Computed values

Task: estimate the rev-vdW-DF2 result for Hf(NH2)Cl adsorbed on the Hf/N-terminated HfN(100) surface (remark: the program warned about an electronic state).
Answer: shortest bond from adsorbate Hf to surface N 2.07 Å, shortest bond from adsorbate Hf to surface Hf 3.10 Å, shortest bond from adsorbate Cl to surface Hf 2.70 Å, shortest bond from adsorbate N to surface Hf 2.33 Å, Hf-Cl bond length within the adsorbate 2.48 Å and Hf-N bond length within the adsorbate 2.15 Å

Task: estimate the rev-vdW-DF2 result for Hf(OEt)4 adsorbed on bare TiN(100) (coverage 0.56 per nm², intact).
Answer: shortest bond from adsorbate Hf to surface N 1.99 Å